borosilicate glass with four B to 15 Si (modelled as Si30B8O72), one CO2 molecule, at one cell's lowest site, centred 2.85 Å from the nearest atom of the undisturbed glass, closest contact C to O 2.86 Å, at rest; r2SCAN+rVV10 (remark: the glass is a bond-switching model); guest harm. vib. freq. (highest, glass fixed) 2410 cm^-1; harmonic vibrational frequency of the guest's 2nd highest mode with the glass atoms frozen 1350 cm^-1; 3rd highest harmonic frequency of the guest (host atoms fixed) 640 cm^-1; ω_harm of the guest (4th highest mode, fixed host) 630 cm^-1; ω_harm of the guest (5th highest mode, fixed host) 150 cm^-1; ω_harm of the guest (6th highest mode, fixed host) 80 cm^-1
a-ZrSiO4, one N2 molecule, lowest-energy interstitial site of one cell, centre 2.61 Å from the nearest pristine host atom, shortest contact with the host N···O 2.65 Å, static configuration; r2SCAN+rVV10 (remark: a learned potential made the glass); guest harm. vib. freq. (highest, glass fixed) 2490 cm^-1; harmonic vibrational frequency of the guest's 2nd highest mode with the glass atoms frozen 190 cm^-1; 3rd highest harmonic frequency of the guest (host atoms fixed) 180 cm^-1; ω_harm of the guest (4th highest mode, fixed host) 110 cm^-1; ω_harm of the guest (5th highest mode, fixed host) 70 cm^-1
a-TiSi2O6, one CH4 molecule, lowest-energy interstitial site of one cell, centre 2.75 Å from the nearest pristine host atom, shortest contact with the host H···O 2.48 Å, static configuration; r2SCAN+rVV10 (remark: a learned potential made the glass; bonds of the glass change; counted from a lower form of the glass); ω_harm of the guest (13th highest mode, fixed host) 230 cm^-1; ω_harm of the guest (14th highest mode, fixed host) 180 cm^-1; ω_harm of the guest (15th highest mode, fixed host) 110 cm^-1
a-MgSiO3, one Ne atom, lowest-energy interstitial site of one cell, centre 2.7 Å from the nearest pristine host atom, shortest contact with the host Ne···O 2.83 Å, static configuration; r2SCAN+rVV10 (remark: a learned potential made the glass; bonds of the glass change; counted from a lower form of the glass); guest harm. vib. freq. (highest, glass fixed) 100 cm^-1; harmonic vibrational frequency of the guest's 2nd highest mode with the glass atoms frozen 80 cm^-1; 3rd highest harmonic frequency of the guest (host atoms fixed) 40 cm^-1
amorphous SiO2 of ordinary density, built by bond switching, one HF molecule, at one cell's bottleneck, in a ring of 7 Si and 7 O atoms, centred 2.38 Å from the nearest atom of the undisturbed glass, closest contact H to O 1.57 Å, at the transition state; r2SCAN+rVV10 (remark: the glass is a bond-switching model); guest harm. vib. freq. (highest, glass fixed) 3530 cm^-1; harmonic vibrational frequency of the guest's 2nd highest mode with the glass atoms frozen 780 cm^-1; 3rd highest harmonic frequency of the guest (host atoms fixed) 660 cm^-1; ω_harm of the guest (4th highest mode, fixed host) 280 cm^-1; ω_harm of the guest (5th highest mode, fixed host) 180 cm^-1
a-GeO2, one N2 molecule, at one cell's bottleneck, in a ring of 8 Ge and 8 O atoms, centred 2.1 Å from the nearest atom of the undisturbed glass, closest contact N to O 2.56 Å, at the transition state; r2SCAN+rVV10 (remark: a learned potential made the glass; the top is approximate, as no saddle converged); guest harm. vib. freq. (highest, glass fixed) 2500 cm^-1; harmonic vibrational frequency of the guest's 2nd highest mode with the glass atoms frozen 250 cm^-1; 3rd highest harmonic frequency of the guest (host atoms fixed) 210 cm^-1; ω_harm of the guest (4th highest mode, fixed host) 200 cm^-1; ω_harm of the guest (5th highest mode, fixed host) 170 cm^-1
a-Nb2O5, one N2 molecule, lowest-energy interstitial site of one cell, centre 1.13 Å from the nearest pristine host atom, shortest contact with the host N···O 2.66 Å, static configuration; r2SCAN+rVV10 (remark: a learned potential made the glass; bonds of the glass change; the energy may include a settling of the glass); guest harm. vib. freq. (highest, glass fixed) 2480 cm^-1; harmonic vibrational frequency of the guest's 2nd highest mode with the glass atoms frozen 250 cm^-1; 3rd highest harmonic frequency of the guest (host atoms fixed) 210 cm^-1; ω_harm of the guest (4th highest mode, fixed host) 150 cm^-1; ω_harm of the guest (5th highest mode, fixed host) 150 cm^-1; ω_harm of the guest (6th highest mode, fixed host) 80 cm^-1
a-ZnSnO3, one Ne atom, at one cell's bottleneck, in a ring of 4 Sn, 1 Zn and 5 O atoms, centred 1.63 Å from the nearest atom of the undisturbed glass, closest contact Ne to O 2.20 Å, at the transition state; r2SCAN+rVV10 (remark: a learned potential made the glass; the energy may include a settling of the glass); guest harm. vib. freq. (highest, glass fixed) 430 cm^-1; harmonic vibrational frequency of the guest's 2nd highest mode with the glass atoms frozen 260 cm^-1
a-Si4O5N2, one NH3 molecule, at one cell's bottleneck, in a ring of 7 Si, 3 N and 4 O atoms, centred 1.95 Å from the nearest atom of the undisturbed glass, closest contact H to O 2.32 Å, at the transition state; r2SCAN+rVV10 (remark: a learned potential made the glass); ω_harm of the guest (7th highest mode, fixed host) 480 cm^-1; ω_harm of the guest (8th highest mode, fixed host) 470 cm^-1; ω_harm of the guest (9th highest mode, fixed host) 300 cm^-1; ω_harm of the guest (10th highest mode, fixed host) 240 cm^-1; ω_harm of the guest (11th highest mode, fixed host) 190 cm^-1
a-Y2Si2O7, one N2 molecule, lowest-energy interstitial site of one cell, centre 2.34 Å from the nearest pristine host atom, shortest contact with the host N···O 2.45 Å, static configuration; r2SCAN+rVV10 (remark: a learned potential made the glass); guest harm. vib. freq. (highest, glass fixed) 2470 cm^-1; harmonic vibrational frequency of the guest's 2nd highest mode with the glass atoms frozen 320 cm^-1; 3rd highest harmonic frequency of the guest (host atoms fixed) 280 cm^-1; ω_harm of the guest (4th highest mode, fixed host) 250 cm^-1; ω_harm of the guest (5th highest mode, fixed host) 240 cm^-1; ω_harm of the guest (6th highest mode, fixed host) 110 cm^-1
amorphous LaAlO3, one He atom, at one cell's lowest site, centred 2.38 Å from the nearest atom of the undisturbed glass, closest contact He to O 2.55 Å, at rest; r2SCAN+rVV10 (remark: a learned potential made the glass); guest harm. vib. freq. (highest, glass fixed) 340 cm^-1; harmonic vibrational frequency of the guest's 2nd highest mode with the glass atoms frozen 250 cm^-1
a-SnO2, one H2O molecule, lowest-energy interstitial site of one cell, centre 2.27 Å from the nearest pristine host atom, shortest contact with the host H···O 1.40 Å, static configuration; r2SCAN+rVV10 (remark: a learned potential made the glass; for the intact gas, which may also react with the glass); guest harm. vib. freq. (highest, glass fixed) 3120 cm^-1; harmonic vibrational frequency of the guest's 2nd highest mode with the glass atoms frozen 2000 cm^-1; 3rd highest harmonic frequency of the guest (host atoms fixed) 1550 cm^-1; ω_harm of the guest (4th highest mode, fixed host) 1260 cm^-1; ω_harm of the guest (5th highest mode, fixed host) 1030 cm^-1; ω_harm of the guest (6th highest mode, fixed host) 890 cm^-1
non-crystalline SiOₓ of composition x = 1.75 (Si40O70 cell), one NH3 molecule, lowest-energy interstitial site of one cell, centre 2.69 Å from the nearest pristine host atom, shortest contact with the host N···Si 2.46 Å, static configuration; r2SCAN+rVV10 (remark: the glass is a bond-switching model); ω_harm of the guest (7th highest mode, fixed host) 520 cm^-1; ω_harm of the guest (8th highest mode, fixed host) 500 cm^-1; ω_harm of the guest (9th highest mode, fixed host) 190 cm^-1; ω_harm of the guest (10th highest mode, fixed host) 180 cm^-1; ω_harm of the guest (11th highest mode, fixed host) 140 cm^-1
a-As2Se3, one NO molecule, transition state at a single cell's bottleneck: centre to nearest atom of the empty glass 1.96 Å, shortest guest–glass separation N···Se 2.66 Å; r2SCAN+rVV10 (remark: a learned potential made the glass; the search can miss sites where the gas takes an electron or reacts); guest harm. vib. freq. (highest, glass fixed) 1780 cm^-1; harmonic vibrational frequency of the guest's 2nd highest mode with the glass atoms frozen 310 cm^-1; 3rd highest harmonic frequency of the guest (host atoms fixed) 180 cm^-1; ω_harm of the guest (4th highest mode, fixed host) 140 cm^-1; ω_harm of the guest (5th highest mode, fixed host) 120 cm^-1